[HSE06 on r2SCAN geometries] amorphous In-Ga oxide (In:Ga = 1:5), Ga atom (bonded to 5 O; 3.23 Å from the defect) at an O vacancy holding two H (charge +2; as one H on metal and a hydroxyl; the missing O was bonded to 1 In and 3 Ga; nearest metals Ga at 1.9 Å, Ga at 2.2 Å, Ga at 2.3 Å, In at 2.5 Å and Ga at 3.6 Å) (remark: such values missed their lab check; a learned potential made the glass): ⁷¹Ga quadrupole coupling constant (C_Q) = -7.9 MHz
[optB88-vdW//rev-vdW-DF2] cyclo-[C(CHCH₃)CHCHCHCH] on Si-terminated NiSi₂(111) (remark: the same calculation in rev-vdW-DF2 missed its lab check): E_ads (negative if bound) = -2.22 eV, formation energy relative to CH₄(g) and H₂(g) = 5.99 eV
[harmonic transition-state theory on rev-vdW-DF2] SiF₃N(CH₃)₂* dissociation to N(CH₃)₂* + SiF₃* on NbSi₂(10-12)-Si (remark: this method missed its lab check on barriers; DFT didn't follow the whole path): log10 of the rate constant of the forward reaction in s⁻¹ at 200 °C = 5.7, log10 of the rate constant of the forward reaction in s⁻¹ at 300 °C = 6.7, log10 of the rate constant of the forward reaction in s⁻¹ at 400 °C = 7.4, log10 of the reverse reaction rate per site in s⁻¹ at unit coverages and 300 °C = 0.7, log10 of the reaction probability per gas-surface collision at 300 °C = -6.1
[CCSD(T)//ωB97X-D3(BJ)] the gas-phase dissociation tBuCOOH → (CH3)3CCO2 + H, parent molecule: pivalic acid (remark: not checked against measurements): bond dissociation energy (BDE) at 0 K = 4.64 eV
[ωB97M-V//ωB97X-D3(BJ)] gas-phase dissociative electron attachment e⁻ + InMe3(NHMe2) → InMe3⁻ + HNMe2 (remark: not checked against measurements): thermochemical threshold at 0 K = 0.60 eV
[optB88-vdW//rev-vdW-DF2] reaction Ru(acac)2(CO)* → Ru(acac)(CO)* + acac* on Ru(0001), acac: acetylacetonate (remark: this method puts whole depositions too far uphill): surface reaction energy ΔE, each adsorbate in its own cell = -0.23 eV
[transition-state theory on optB88-vdW//r2SCAN+rVV10] methylated amorphous SiO2 (a model of SiOCH), with 2.8 Si-CH3 and 1.4 OH per nm², octylphosphonic acid adsorbed, 2.90 nm² cell (remark: not checked against measurements; one patch of a glass that a learned potential made; the slab may have a lower form): activation energy for molecular desorption from the Arrhenius equation at 250 °C = 1.65 eV, log10 k_des (k_des in s⁻¹) for desorption of the intact molecule at 150 °C = 1.2, log10 k_des (k_des in s⁻¹) for desorption of the intact molecule at 250 °C = 5.0, log10 k_des (k_des in s⁻¹) for desorption of the intact molecule at 350 °C = 7.5, log10 k_des (k_des in s⁻¹) for desorption of the intact molecule at 450 °C = 9.3
[HSE06 (relaxed in HSE06)] oxygen interstitial (O_i) in amorphous InGaZnO₄, peroxide site, bond lengths at q = 0: O(1)–Ga 1.91 Å, O(1)–Ga 2.08 Å, O(2)–Zn 2.00 Å, O(2)–In 2.17 Å (remark: a learned potential made the glass; not checked against measurements, and a related check on crystals missed; one site in one model; includes a lasting rearrangement of the glass; a lower form of another sort isn't counted): effective U parameter (correlation energy) = -1.14 eV
[DFT (r2SCAN)] beta-trisilicon tetranitride, substitutional gallium impurity at the silicon site (Ga_Si), energetically preferred configuration in each charge state (remark: not checked against measurements): trace of the relaxation volume tensor for q = -1, EF at the VBM = 6.6 Å^3, V_rel (q = -1, EF = CBM) = 4.3 Å^3, slope of defect formation energy vs. (001) biaxial tensile strain, charge state -1, Fermi level at VBM = -150 meV/%, dE_f/dε for uniaxial stress ∥ [100] (ε > 0 in tension, q = -1, EF = E_VBM, min. over orientations) = -56 meV/%, upper limit over orientations of the formation energy vs. tensile strain slope, uniaxial stress along [100], charge -1, Fermi energy at the valence band edge = -24 meV/%
[ωB97M-V/SMD//B3LYP-D4] H₂PO₄⁻-induced splitting of Si(OH)₂F-OSi(OH)₃ (SiO₂ model cluster) at its Si–O bond under aqueous conditions, 3 additional explicit water molecules, 1 M etchant, associative mechanism (remark: this method missed its lab check): free energy of the pre-reaction complex with respect to the isolated reactants at 25 °C = -17.7 kJ mol⁻¹, Gibbs energy of activation Δ‡G for TS1 measured from the isolated reactants (formation of the Si-O bond, 25 °C) = 11.2 kJ mol⁻¹, G(adduct intermediate) − G(separated reactants) at 25 °C = 3.3 kJ mol⁻¹, G_rel of transition state 2 (H transfer and Si–O bond rupture, 25 °C, zero at the isolated reactants) = 32.7 kJ mol⁻¹, relative free energy of the product complex (PC) at 25 °C, with the sum of the isolated reactants set to zero = 2.0 kJ mol⁻¹
[RPBE] single Mo adatom on Cu(111) with 0.25 ML Pb substituted into the top layer (remark: not checked against measurements; the adatom is metastable, as it's lower once it enters or rearranges the surface; functionals disagree on its spin; the added element's arrangement is assumed): Ed (hopping, easiest direction) = 0.518 eV
[HSE06 on r2SCAN+rVV10 geometries] zinc blende Al0.75Sc0.25N with Gd on 16.7% of the cation sites, stress-free, one quasi-random Al28Sc12Gd8N48 cell (remark: not checked against measurements): energy above the wurtzite phase = 120.0 meV per formula unit
[B2GP-PLYP-D3(BJ)//ωB97X-D3(BJ)] gas-phase dissociation SiCpH2 → SiCpH + H (remark: not checked against measurements): bond dissociation energy (BDE) at 0 K = 2.14 eV
[DFT (r2SCAN)] m-hafnium dioxide, substitutional silicon impurity at the hafnium site neighboring the nitrogen interstitial (Si_Hf–Nᵢ), charge -1, at a 4-fold site of O, C1 symmetry, local vibrational mode: the 4th highest of 4, shared by the defect's Si and N (remark: may lie within the host's longitudinal optical band): KE(defect N)/KE(mode) = 0.46, KE(defect Si)/KE(mode) = 0.22, fraction of the mode's kinetic energy on an O atom 1.65 Å from the defect's Si (larger fraction of 2 such atoms) = 0.07, proportion of the vibrational mode's kinetic energy carried by an O neighbour 1.65 Å away from the Si of the defect (lesser share of 2 such neighbours) = 0.04, modal KE fraction (O neighbour, 1.69 Å from defect Si) = 0.03, modal KE fraction (O neighbour, 1.45 Å from defect N) = 0.02
[r2SCAN+rVV10] Hf₀.₅Zr₀.₅O₂:Al (Pca2₁, 6.25% cation-site substitution, 1.56% of O sites vacant for charge balance), stress-free, one Hf₁₅Zr₁₅Al₂O₆₃ SQS, homogeneous ferroelectric reversal along the tetragonal-mediated path (remark: this method missed its lab check; the tetragonal structure is distorted; real films switch at far lower fields): theoretical intrinsic coercivity from the steepest slope of the polarization-reversal path, forward = 9.3 MV/cm, intrinsic switching field from the maximum slope of the energy path, backward = 5.6 MV/cm
[LC-ωPBE-D3(BJ)/SMD//B3LYP-D4] cleavage of the Ge–Ge bond in Ge(GeH₃)(OH)₂-GeH₃ (Ge cluster model) by HF in aqueous solution, with 3 extra explicit water molecules and 1 M etchant, via a direct route with no adduct, other than the lowest route identified (remark: this method missed its lab check; ωB97M-V's barriers for Ge and SiGe are far above those from measured etch rates): Gibbs energy of activation at 25 °C taken as the largest increase from the reactants or any preceding minimum = 154.4 kJ mol⁻¹
[DFT (r2SCAN)] O dangling bond (backed by one Si) near the interface of SiO2 on Si(001), 4.0 Å from interface 1 on the amorphous SiO₂ side (remark: one site in one model; shallow levels aren't counted; a metastable neutral radical may be missing): equilibrium charge state for any Fermi level position in the Si gap = -1 e
[RPBE] Pt (Fm-3m), Pt migration by the vacancy mechanism, path: a nearest-neighbour hop: migration energy = 1.14 eV
[r2SCAN+rVV10] amorphous Al₂O₃ surface bearing 7.2 OH groups per nm², reaction Mo(CO)6 → Mo(CO)5* + CO at a full inhibitor layer of 1,2,4-triazole (bound by triazole + OH* → C2H2N3* + H2O; 2.7 per nm²), less one molecule per cell,, slab cell with a surface area of 1.11 nm² (remark: one patch of a glass that a learned potential made; the slab has a lower form): net Bader charge of the reacting O atom at the TS = -1.39 e, net Bader charge of the reacting Mo atom at the TS = 1.47 e, net Bader charge of the reacting C atom at the TS = 1.07 e
[LAK ΔSCF on r2SCAN geometries] amorphous indium zinc oxide with an atomic In:Zn ratio of 2:1, O atom (neighbours In at 2.13 Å (which has 6 O), In at 2.18 Å (3 O), In at 2.22 Å (5 O), In at 2.32 Å (5 O); 2.04 Å from the defect) at an O vacancy holding one H (charge -1; as H on metal; the missing O was bonded to 3 In and 1 Zn; nearest metals In at 1.8 Å, In at 2.0 Å, Zn at 2.1 Å, In at 3.2 Å and In at 3.4 Å) (remark: not checked against measurements; a learned potential made the glass; it may ionize in a larger cell; metals trap two of the electrons, and in HSE06 such forms are almost never as stable as charge +1; includes a lasting rearrangement of the glass; without the cell's charged background, about 0.2 eV higher per unit of positive charge): core-electron binding energy shift ΔCEBE of O 1s from the O mean in the defect-free film = -0.29 eV
[B2GP-PLYP-D3(BJ)//ωB97X-D3(BJ)] the gas-phase ion-pair formation e⁻ + AlH2Cl → AlHCl⁺ + H⁻ + e⁻ (remark: not checked against measurements): thermochemical threshold at 0 K = 10.37 eV
[PBE0-D3(BJ)//ωB97X-D3(BJ)] dissociative electron attachment to gas-phase RuCl₂(CO) yielding Cl⁻ and RuCl(CO) (remark: not checked against measurements; a ground state's spin is unsure): thermochemical threshold at 0 K = -0.09 eV
[ωB97M-V//ωB97X-D3(BJ)] gaseous SiF2Cl, name: chlorodifluorosilyl radical: Si 3s component of the MO hosting the attached electron after geometry relaxation of the anion = 39 %, Si 3p component of the MO hosting the attached electron after geometry relaxation of the anion = 28 %, Cl 3p component of the MO hosting the attached electron after geometry relaxation of the anion = 17 %, F 2p component of the MO hosting the attached electron after geometry relaxation of the anion = 12 %, added-electron orbital character not attributable to occupied free-atom shells (geometry-optimized anion) = 4 %, r_rms (added-electron orbital, anion at its optimized geometry) = 1.8 Å
[PBEsol on HSE06 geometries] wurtzite GaN (P63mc), Co on Ga's site, charge 0, spin 2, about Cs symmetry, nucleus: Ga with 4 N at 1.94 to 1.96 Å, 3.16 Å from the atom with the most spin (remark: not a gapped ground state in this method): e²qQ/h for ⁶⁹Ga = 4.94 MHz, Voronoi spin population of the atom = 0.011 electrons
[harmonic transition-state theory on RPBE//rev-vdW-DF2] the reaction Ti(N(CH3)2)4* → Ti(CH3NCH2)(N(CH3)2)3* + H* on Si-terminated C54-TiSi2(111) (remark: the barrier may be too low, as DFT didn't follow the whole path): log10 of the reverse reaction rate per site in s⁻¹ at unit coverages and 300 °C = 4.7, log10 of the reaction probability per gas-surface collision at 300 °C = -25.6
[r2SCAN+rVV10] single tin adatom on the clean (001) face of tetragonal W₂N isostructural with β-Mo₂N, no reaction with the surface (remark: this method missed its lab check; the slab's magnetism may be an artefact; the surface is metastable, as it has a lower form): energy gain on adsorption of an isolated atom, E(slab) + E(free atom) − E(adatom/slab) = 4.95 eV
[transition-state theory on optB88-vdW//r2SCAN+rVV10] bare W(110), reaction HfCl4 → HfCl3* + Cl* at a full inhibitor layer of butanal (bound by butanal → C4H7O* + ½ H2; 4.0 per nm²), less one molecule per cell,, 1.48 nm² cell, gas at 10 Pa (remark: not checked against measurements; with estimated vibrations): base-10 logarithm of the unimolecular rate constant from the adsorbed state in s⁻¹ at 250 °C = 11.9
[DFT-PBEsol] O interstitial solute at the Sigma 5 (310) symmetric tilt grain boundary with tilt axis [001] in CsCl-type IrAl, 0.85 nm² per solute atom (remark: not checked against measurements): segregation energy for the energetically preferred site, interstitial solute in bulk IrAl as reference (negative = stable segregation) = -2.92 eV
[r2SCAN-D4//ωB97X-D3(BJ)] the gas-phase dissociative ionization e⁻ + Hf(CH2Ph)Cl3 → HfCl3 + CH2Ph⁺ + 2 e⁻ (remark: not checked against measurements): thermochemical threshold at 0 K = 10.15 eV
[PBEsol on rescaled r2SCAN geometries] vanadium mononitride (VN) (P-6m2), H bound to the V vacancy (remark: not checked against measurements): log10 of the vacancy concentration per host atom required to trap 50% of the H at 100 °C = -9.1, log10 of the vacancy concentration per host atom required to trap 50% of the H at 400 °C = -5.6, log10 of the vacancy concentration per host atom required to trap 50% of the H at 800 °C = -4.0
[ωB97M-V//r2SCAN+rVV10] fluorinated β-Ga2O3(010), with 11.6 F per nm², reaction Ga* + 3 F* + Si(CH3)3(OCH3)(g) → Ga vacancy + GaF2(OCH3)(g) + SiF(CH3)3(g) at a top Ga atom (originally bonded to 3 F and 2 O), 1.37 nm² cell (remark: r2SCAN+rVV10 missed its lab check on which materials etch; the surface is metastable, as it has a lower form): energy of the overall reaction per atom removed = 4.59 eV
[hybrid DFT (HSE06)] O vacancy near the interface between monoclinic HfO₂(001) and amorphous SiO₂, HfO₂ on top, 3.5 Å into the monoclinic HfO2 from interface 2, at a site bonded to 3 Hf, Fermi level at the VBM of monoclinic HfO2, against O2 molecules (remark: one site in one model; the defect moves or rebonds away from this site; not checked against measurements): ΔEf, charge state +2 = -1.58 eV